compound & space group & system & experiment & theory & remark & result \\
\hline
hexagonal CsMo$_3$Se$_3$ & No. 176 & $\mathrm{Va_{Se}}^{×}$ & - & r2SCAN & - & vacancy-induced change in total magnetic moment 0.00 μB \\
TiRhSi & Pnma & - & - & r2SCAN & - & magnetization M 0.0 μB per atom \\
(10$\bar{1}$4)-oriented rhombohedral PbSnTe$_2$ surface & No. 166 & - & - & r2SCAN & - & ionization energy 4.5 eV \\
Zr6ZnO & P-1 & - & - & r2SCAN & - & magnetization M 0.0 μB per atom \\
(1 0 0)-oriented cubic Yb$_3$AlO surface & No. 221 & - & - & r2SCAN & - & surface energy 1.0 J/m² \\
triclinic YGa$_{28}$Al$_3$O$_{48}$ & No. 1 & - & - & r²SCANh & - & enthalpy of formation -2.3 eV per atom \\
Mo & Im-3m & dilute Bi solute & - & r2SCAN & - & Mo-site substitutional solution enthalpy of Bi 2.30 eV; solution energy of Bi on the Mo site at saturation 2.30 eV; Bi_Mo defect relaxation volume ΔV$_{rel}$ 6.8 Å3 \\
tetragonal lithium scandium oxide & No. 141 & - & - & HSE06 & - & calculated band gap 5.7 eV \\
(10$\bar{1}$1)-oriented rhombohedral Nb$_3$Mo$_3$SnSi surface & No. 146 & - & - & BEEF-vdW, on RPBE's structures & - & H adsorption energy (BEEF-vdW) -0.89 eV \\
tetragonal HfCoAs & No. 129 & - & - & r2SCAN & - & maximum local moment m$_{max}$ 0.69 μB; magnetic polarization J 0.00 T; Fermi-level spin polarization magnitude 0.00 %; E(lowest non-FM order) − E(FM) -8 meV per magnetic atom \\
trigonal Ti$_4$SnSe$_8$ & No. 164 & - & - & r²SCAN+rVV10 & - & enthalpy of formation -1.2 eV per atom \\
γ-tungstia & - & - & smallest direct gap 3.5 eV (direct optical gap, photoelectrochemical) & HSE06 & - & calculated direct gap E$_g$^dir 3.16 eV \\
(01$\bar{1}$5)-oriented rhombohedral HfNi$_6$Si$_4$ surface & No. 166 & - & - & r2SCAN & - & surface energy 2.0 J/m² \\
tetragonal AgAlGeSe$_4$ & No. 82 & - & - & r²SCAN+rVV10 & - & calculated density 5.00 g/cm³; signed distance to the hull of all other phases (positive above) -8 meV atom⁻¹; E$_{coh}$ per atom 3.66 eV per atom \\
orthorhombic SrPb$_2$Cl$_6$ & No. 62 & - & - & r2SCAN & - & B$_0$ 29 GPa \\
Pd3Ge2 & Cmcm & (100) surface & - & RPBE & - & surface energy 0.8 J/m² \\
orthorhombic cadmium orthogermanate & No. 62 & - & - & r²SCAN+rVV10 & - & magnetization M 0.0 μB per atom \\
Nb3S4 & P63/m & (11-20) surface & - & r2SCAN & - & surface energy 0.9 J/m² \\
rhombohedral Fe$_9$CoAl$_4$ & No. 166 & - & - & r2SCAN & - & enthalpy of formation -0.2 eV per atom \\
Lu24Cu7TiO48 & P1 & - & - & r²SCAN+U & - & enthalpy of formation -3.2 eV per atom \\
(1 0 0)-oriented cubic Sc$_4$Sb$_3$ surface & No. 220 & - & - & r²SCAN+rVV10 & - & surface energy 1.1 J/m² \\
rhombohedral CrTi$_3$Te$_8$ & No. 166 & - & - & r²SCAN+rVV10 & - & calculated band gap 0.0 eV \\
tetragonal Zn$_5$SeS$_4$ & No. 119 & - & - & G0W0@r²SCAN (with r²SCAN's spin-orbit coupling added) & - & calculated minimum direct band gap (G0W0+SOC) 3.30 eV; lowest direct bandgap relative to the fundamental bandgap (one-shot GW with spin-orbit interaction) 0.00 eV \\
orthorhombic Y$_3$Ga$_9$Al$_2$ & No. 71 & - & - & r2SCAN & - & calculated density 5.99 g/cm³; signed distance to the hull of all other phases (positive above) 31 meV atom⁻¹; E$_{coh}$ per atom 3.70 eV per atom; DOS(E$_F$) 0.25 per eV per atom \\
AgMnF5 & C2/c & - & - & r2SCAN & - & B$_0$ 32 GPa \\
triclinic Pd$_{13}$Ge$_2$ & No. 2 & - & - & r2SCAN & - & energy of hydrogen adsorption with the regularized-restored SCAN (r²SCAN) functional -0.73 eV; ΔE$_{ads}$(CO) at the r²SCAN level -2.259 eV; ΔE(H*) − ΔE(CO*) computed with r2SCAN 1.53 eV \\
(3 1 0)-oriented tetragonal Zr$_4$NbGa$_3$ surface & No. 140 & - & - & r2SCAN & - & surface energy 2.0 J/m² \\
tetragonal Mg$_2$NF & No. 141 & - & - & r²SCAN+rVV10 & - & enthalpy of formation -2.1 eV per atom \\
monoclinic BaPd$_2$Bi$_2$ & No. 11 & - & - & RPBE & −0.20 eV on another face & DFT (RPBE) adsorption energy for H* 0.14 eV \\
tetragonal Sc$_5$Zn$_2$Sb & No. 140 & - & - & r²SCAN+rVV10 & - & magnetization M 0.0 μB per atom \\
(1 0 3)-oriented tetragonal Al$_2$CTe surface & No. 122 & - & - & r²SCAN+rVV10 & - & surface energy 1.3 J/m² \\
orthorhombic Sc$_2$H$_3$As$_3$O$_9$ & No. 62 & - & - & a fit to the RPA's screening (on r²SCAN's bands) & - & inverse screening length 1.31 Å⁻¹ \\